DFT results

1. Ac₂CuRuO₆ (#87): r2SCAN+U E_form -2.5 eV per atom
2. Zr₂As (#139): r²SCAN E_form -1.0 eV per atom
3. RbNa₂Te₂ (#11): r2SCAN+rVV10 E_form -1.0 eV per atom
4. Ta₁₀Ga₆C (#162): r²SCAN E_form -0.4 eV per atom